DFT results

Formula; Space group; Case; Functional; Refractive index at 589 nm with excitons; measured
GaAl2BN4; I-4; -2% biaxial strain in the (001) plane; HSE06+BSE; 2.280; -
AlN; -; -; HSE06+BSE; 2.266; refractive index = 2.19 (at 589 nm)
Mg2GeO4; Imma, No. 74; on the lattice of Mg2ZrO4; HSE06+BSE; 1.935; unstrained Mg2GeO4 (spinel, Fd-3m): refractive index = 1.768 (at 589 nm)